tetragonal hafnium silicate (I41/amd), nearest-neighbor Al_Si–V_O pair, energetically preferred configuration in each charge state
functional: DD-r2SCAN
remark: not checked against measurements
lowest eigenvalue of the elastic dipole tensor in charge state +1, with the Fermi level at the VBM (positive for lattice expansion): -2.5 eV
intermediate principal value of the elastic dipole tensor (positive = expansive) for charge state +1, Fermi level at the VBM: 3.1 eV
P_1 in the +1 charge state for E_F = E_v (elastic dipole principal values ordered P_1 ≥ P_2 ≥ P_3, positive for dilatation of the crystal): 14.7 eV

α-arsenic telluride, Co_i center
functional: DD-RSH-CAM
remark: this charge state isn't settled
nearest-neighbor Co-As distance (charge state +2): 2.63 Å
nearest-neighbor Co-As distance (charge state -1): 2.55 Å

bare (111)-oriented aluminum surface, surface Al atom (bonded to 8 Al, and to C of the adsorbate; level with the adsorbate-free surface's top heavy atom; one of 2 alike) beside the adsorbed product of the step Co(C5H5)(CO)* → Co(C5H5)* + CO* (earlier: CoCp(CO)2 dissociates at its bond to CO), coverage 0.91 × 10¹⁴ cm⁻²
functional: r2SCAN ΔSCF on r2SCAN+rVV10 geometries
remark: its lab check passed, but had no case like this; the product may have lower forms
Al 2p3/2 binding energy (referenced to the Fermi level, calibrated to one measured line): 72.53 eV
E_B(Al 2p3/2) − E_B(substrate Al 2p3/2): -0.12 eV
Al 2p3/2 core-level shift excluding final-state screening, relative to the same line of the substrate: -0.12 eV
relaxation contribution to the Al 2p3/2 chemical shift with respect to the substrate peak: 0.00 eV

monoclinic zirconia, nearest-neighbor La_Zr–Si_Zr pair, energetically preferred configuration in each charge state
functional: DD-r2SCAN
remark: not checked against measurements
relaxation volume at charge -1, Fermi level at the top of the valence band: 14.4 Å3
relaxation volume in charge state -1 with the Fermi level at the conduction band minimum: 14.1 Å3
dΔE_f/dε for (001) in-plane biaxial strain (positive in tension), q = -1, ε_F = 0 at the VBM: -148 meV/%
strain derivative of the defect formation energy under uniaxial tension along [100], charge state -1, Fermi level at the VBM: -176 meV/%

Al(dmap)(CH3) adsorbed on Al/Ni-terminated NiAl(110) precovered with 3.2 Al(CH3) per nm², 0.94 nm² cell, dmap: 1-dimethylamino-2-propoxide
functional: r2SCAN+rVV10//rev-vdW-DF2
remark: the same calculation in rev-vdW-DF2 missed its lab check on clean surfaces
formation energy w.r.t. Al(s) + CH4(g) + H2O(g) + NH3(g) + H2(g): 2.37 eV
E_ads − E_ads(clean surface), positive if weaker: 0.14 eV

amorphous Si3N4 with 4.3 NH2 and 4.3 NH per nm², etch step (*N)SiF3 + HF(g) → *NH + SiF4(g) (HF breaking the last Si-N back bond, with a neighbouring group of the surface as the proton's relay; once the site has reacted with 2 HF), at the Si that starts bonded to F at 1.57, F at 1.58, F at 1.59 and N at 1.68 Å, whose 1.68 Å bond breaks, 1.16 nm² cell
functional: r2SCAN+rVV10
remark: not checked against measurements; one patch of a glass that a learned potential made; one site of one small amorphous model; the reference surface relaxed to a lower form; the surface is metastable, as it has a lower form
reactant adsorption energy (negative if bound): -0.84 eV
E(separated products) − E(separated reactants) at the best site found: -0.77 eV

Al-site-doped AlSb (F-43m) with 5.4×10²⁰ Cd atoms per cm³ (3.12% of that sublattice), periodically repeated neutral impurity, at the pure host's r2SCAN+rVV10 lattice constants, SOC not included
functional: LAK on r2SCAN geometries
remark: not checked against measurements
position of the L conduction-band minimum relative to E_c before doping: 0.216 eV
change with doping in the height of the L valley above the conduction band edge: 0.002 eV
undoped-host Γ-valley offset E_Γ − E_c: 0.706 eV
change in Γ-valley energy upon doping, measured from the conduction band edge: 0.006 eV

O vacancy near the interface of orthorhombic Hf0.5Zr0.5O2(100) on amorphous Al2O3, in the amorphous Al2O3, 0.7 Å away from interface 1
functional: HISS
remark: one site in one model; the same calculation in HSE06 missed its lab check
trap level E_t(+1/0) referenced to E_V of orthorhombic Hf0.5Zr0.5O2: 5.52 eV

Cu (Fm-3m), ordered alloy with In on 1 of 16 Cu sites, neutral Cu15In cell of symmetry Im-3m
functional: r2SCAN
remark: good to about 1 Å³
solute-induced change in volume ΔV per atom of indium, referenced to the pure matrix: 9.9 Å3

gas-phase ion-pair formation e⁻ + FeCp2 → FeCp⁺ + Cp⁻ + e⁻
functional: CCSD(T)//ωB97X-D3(BJ)
remark: not checked against measurements; some of this molecule's thresholds have a large triples correction
thermochemical threshold at 0 K: 9.88 eV

H/Si(111) (1 ML, one H on each top Si), surface Si atom (bonded to 3 Si, and to O of the adsorbate; level with the adsorbate-free surface's top heavy atom) beside reacted acetone (turned into C3H7O (with H from the slab, on Si)), coverage 0.87 × 10¹⁴ cm⁻²
functional: r2SCAN ΔSCF on r2SCAN+rVV10 geometries
remark: other products may be lower
Si 2p3/2 core ionization energy (relative to the vacuum level of the surface with no adsorbate, calibrated using one experimental peak): 104.70 eV
E_B(Si 2p3/2) − E_B(substrate Si 2p3/2): 0.71 eV
Si 2p3/2 core-level shift excluding final-state screening, relative to the same line of the substrate: 0.36 eV
relaxation contribution to the Si 2p3/2 chemical shift with respect to the substrate peak: 0.35 eV

gaseous YF3, name: yttrium trifluoride
functional: binary-encounter-Bethe (BEB) theory on G0W0 levels//ωB97X-D3(BJ)
remark: not checked against measurements
total electron impact ionisation cross-section at 200 eV: 6.93 Å²
total electron impact ionisation cross-section at 500 eV: 4.53 Å²
total electron impact ionisation cross-section at 1000 eV: 2.87 Å²

bare Co(0001), surface Co atom (bonded to H and 9 Co, and to Si of the adsorbate; 0.1 Å above the adsorbate-free surface's top heavy atom; one of 4 alike) beside intact adsorbed Si2H6, coverage 1.19 per nm²
functional: r2SCAN on r2SCAN+rVV10 geometries
remark: partly dissociated, with a bond stretched by over 18%; at best metastable, as a reacted form is lower
initial-state Bader charge of Co (no core hole): -0.11 e
q_Bader(Co) with the core hole (hole charge included): -0.15 e
site-resolved Co spin moment in the electronic ground state: 1.43 μ_B
μ_spin(Co) with the core hole: 0.34 μ_B
range of initial-state Co 2p3/2 core-level shifts among like atoms (max − min): 0.06 eV

non-crystalline In–Ga–Zn oxide with [In]:[Ga]:[Zn] = 2:1:3, In atom (bonded to 6 O; to 5 O without the defect; 2.72 Å from the defect) at interstitial H (charge -1; as a hydroxyl; nearest metals Zn at 2.5 Å, Zn at 2.6 Å, Zn at 2.6 Å, Ga at 2.7 Å and In at 2.7 Å)
functional: HSE06 on r2SCAN geometries
remark: such values missed their lab check, which had only other elements; a learned potential made the glass; it may ionize in a larger cell; metals trap two of the electrons, and in HSE06 such forms are almost never as stable as charge +1
nuclear quadrupole interaction constant C_Q(¹¹⁵In): 294 MHz

Re_4/θ-TaN(0001) with 1 ML NH occupying the next N sites, lowest-lying isomer found, unreacted with the support
functional: RPBE
remark: the same calculation in r2SCAN+rVV10 missed its lab check; rests on an intact structure that is metastable against reacting with the surface; an idealized termination
cluster binding energy per atom vs. separated adatoms on the surface (positive = bound): 1.43 eV
E_detach (one atom to an isolated adatom): 1.20 eV
formation energy per metal atom (reference: bulk metal): 3.33 eV
cohesive energy per atom of the adsorbed cluster, including its bonding to the surface, vs. free atoms (positive = bound): 3.71 eV
fragmentation energy, N → 2 + 2 atoms, both fragments adsorbed: 1.75 eV

Bi-for-W substitution in amorphous W2C, site-averaged
functional: RPBE on r2SCAN geometries
remark: not checked against measurements; a learned potential made the glass
site-substitution energy against elemental bulk Bi and W: 3.37 eV

isolated H adatom on Ir(100)
functional: PBEsol
remark: the same calculation in r2SCAN+rVV10 missed its lab check on barriers
adatom migration barrier for hopping in the most favorable direction: 0.137 eV

clean monoclinic HfO2(-111) surface, surface Hf atom (bonded to 7 O, and to S of the adsorbate; 1.5 Å below the adsorbate-free surface's top heavy atom) beside reacted MeSH (split into CH3S (on Hf) and H (on O)), coverage 0.76 × 10¹⁴ cm⁻²
functional: r2SCAN ΔSCF on r2SCAN+rVV10 geometries
remark: its lab check passed, but had no case like this; its calibration, in a metal, may not carry over; other products may be lower; less sure for a transition metal in a compound
Hf 4f7/2 core ionization energy (relative to the vacuum level of the surface with no adsorbate, calibrated using one experimental peak): 21.66 eV

O vacancy close to the interface of a HfO2/SiO2 gate stack on Si0.75Ge0.25(001) biaxially strained to match Si, 0.7 Å into the amorphous SiO2 from interface 1, the upper (001) face of Si0.75Ge0.25 against SiO2, total charge 0, reaction: Si-Si + H2O → Si-OH + H-Si
functional: r2SCAN + harmonic transition-state theory
remark: one path at one site in one model; only H's modes are counted, with one too many at the saddle; no tunnelling; not checked against measurements
KIE (k_H/k_D) of the forward reaction at 125 °C: 2.1
KIE (k_H/k_D) of the forward reaction at 400 °C: 1.5
k_r,H/k_r,D at 125 °C: 1.1
k_r,H/k_r,D at 400 °C: 1.0

diamond (carbon), Sb_C center, charge 0, spin 1/2, about C3v symmetry, nucleus: Sb with 7 C at 1.87 to 2.58 Å, part of the defect and with the most spin
functional: DD-PBE0 on HSE06 geometries
remark: the cell is far too small for this state; the isotropic part lacks core polarization
isotropic ¹²¹Sb hyperfine coupling constant: 62.7 MHz
¹²¹Sb dipolar hyperfine coupling T (A∥ = a_iso + 2T): 53.4 MHz

InAlP2 (P-4m2) with 6.25% S substitution for P (1.4×10²¹ cm⁻³), neutral dopants arranged periodically in an ordered alloy, fixed undoped r2SCAN cell, without spin-orbit interaction
functional: LAK on r2SCAN geometries
remark: not checked against measurements
doping-induced shift of the lowest level of the split conduction band edge: -0.223 eV
spectral weight of the lowest CBM-derived level: 38 %
shift with doping of the next-to-lowest level of the split conduction band minimum (CBM): 0.042 eV
unfolding weight of the second CBM sublevel in order of increasing energy: 50 %
doping-induced shift of the third-lowest CBM sublevel: 0.165 eV
spectral weight of the third-lowest CBM-derived level: 11 %

cubic tantalum (Im-3m), Br trapped at a vacancy, Br neighboring 11 Ta, incl. vacancy formation, μ_Br from HBr with H2 as product
functional: r2SCAN
remark: not checked against measurements
energy of solution ΔE_sol (ZPE not included): 2.57 eV
solution energy E_sol including zero-point energy: 2.56 eV

vitreous Al3O3N, reaction Al-N + H2 → Al-H + H-N of one molecule with one Al-N bond, lowest obtained in a survey of bonds of the same type
functional: PBE0-D3(BJ) on r2SCAN+rVV10 geometries
remark: the same calculation in r2SCAN+rVV10 missed its lab check on reaction energies; a learned potential made the glass; the search is unsure in glasses with a metal
reaction energy relative to the gas-phase molecule and the pristine glass (negative = exothermic): -0.16 eV

Zn/Zr co-substituted wurtzite AlN with cation-site fractions of 16.7% Zn and 16.7% Zr, (0001) film, in-plane biaxial strain +1%, a single quasi-random Al32Zn8Zr8N48 configuration, best (lowest) unconstrained path found for reversing P in 48 f.u.
functional: r2SCAN+rVV10
volume per cation at the transition state: 22.95 Å3
c/a at the transition state: 1.540
calculated electronic band gap (at the transition state): 1.96 eV

the reaction MoO(PhEt)* → MoO* + PhEt* on Mo(110), PhEt: ethylbenzene
functional: harmonic transition-state theory on rev-vdW-DF2
remark: this method missed its lab check on barriers; an adsorbate's ring lies on the surface, and has nearly left its metal; the saddle has no imaginary mode on a rigid slab
log10 of the forward rate constant in s⁻¹ at 200 °C: 5.7
log10 of the forward rate constant in s⁻¹ at 300 °C: 6.9
log10 of the forward rate constant in s⁻¹ at 400 °C: 7.8

SiH2Cl2* → SiHCl2* + H* on Br-precovered, Si-terminated TaSi2(10-12) (7.9 Br/nm²), slab area 1.53 × 10⁻¹⁴ cm² per cell
functional: optB88-vdW//rev-vdW-DF2
remark: the same calculation in rev-vdW-DF2 missed its lab check on clean surfaces' barriers; the surface itself rearranges; an adsorbed state may be short-lived; it may split as it lands; the layer has a lower arrangement that the search missed; the layer rearranges into a higher form than its reference, and a lower one may exist; may include a further rebuilding of the surface; the barrier may be far too high, as the top wasn't joined to the reactant; no saddle, as the path falls straight to the products
barrier along the proposed path, relative to the adsorbed reactant: 1.79 eV

bilayer of GaSe-type GaInSe2 (Se-Ga-In-Se from the bottom) on GaSe-type GaInSe2 (Se-In-Ga-Se from the bottom) in AbbA BccB stacking, stacking listed bottom to top, anions in uppercase
functional: rev-vdW-DF2
remark: not checked against measurements
electrostatic potential difference (vacuum above minus vacuum below): -21.8 mV
wavenumber of the rigid-layer shear mode: 13.5 cm-1
rigid-layer LBM frequency: 23.7 cm-1
ΔV (electrostatic potential averaged over atomic sites, top layer − bottom layer): -22.9 mV

P substituting for Si at the coincidence interface of tetragonal MoSi2(110) with two sheets of graphene, one solute atom per 0.71 nm², matched at 4:13 surface cells, rotated by 13.9°, graphene strained by 2.1% and 1.8%
functional: rev-vdW-DF2
remark: the same calculation in r2SCAN missed its lab check; an idealized interface, with no sites tried inside the graphene
free-surface minus interface segregation energy per solute atom (Rice-Wang, negative = embrittling), with the solute on the MoSi2 fracture surface: 0.01 eV

gaseous InCl2(StBu), name: (tert-butanethiolato)dichloroindium
functional: G0W0@ωB97X-D3(BJ)//ωB97X-D3(BJ)
remark: not checked against measurements
BE of occupied level 2 (levels counted from the highest, degeneracies grouped): 10.6 eV
BE of occupied level 3 (levels counted from the highest, degeneracies grouped): 11.5 eV
BE of occupied level 4 (levels counted from the highest, degeneracies grouped): 12.0 eV
BE of occupied level 5 (levels counted from the highest, degeneracies grouped): 12.2 eV
BE of occupied level 6 (levels counted from the highest, degeneracies grouped): 12.4 eV
BE of occupied level 7 (levels counted from the highest, degeneracies grouped): 12.7 eV

Al(C2H5)(acac)* → Al(C2H5)* + acac* over the Al-terminated Ni2Al3(10-11) slab, acac: acetylacetonate
functional: RPBE//rev-vdW-DF2
remark: this method puts whole depositions too far uphill
reaction energy at infinite separation of the adsorbed species: 0.14 eV

In0.5Ga0.5P(001)-2×2:H, reaction Ga(C2H5)3(g) + H* → Ga(C2H5)2* + C2H6(g) (exchange with a surface group; the molecule's C atom bonds to the surface group's H atom, and the rest of the molecule stays on the surface) at a surface P atom, one H adsorbed on each dimer, 1.28 nm² slab cell
functional: transition-state theory on HSE06-D3(BJ)//r2SCAN+rVV10
remark: not checked against measurements; one random arrangement of the alloy
log10 of the surface reaction rate constant in s⁻¹, starting from the adsorbed state, at 400 °C: 5.7
log10 of the surface reaction rate constant in s⁻¹, starting from the adsorbed state, at 550 °C: 7.0
log10 of the surface reaction rate constant in s⁻¹, starting from the adsorbed state, at 700 °C: 7.9

host Si-O bond close to the interface of an amorphous Al2O3 film on amorphous SiO2, 0.4 Å into the amorphous Al2O3 from interface 1, total charge 0, reaction: among the atoms of Si-O + a free H atom, a step that breaks Al-O, Al-O and Al-O and forms Al-O and O-H
functional: LC-ωPBE
remark: one path at one site in one model; a more direct path may be much lower; not checked against measurements
energy of the transition state relative to the neutral site alone and a free H atom: 2.16 eV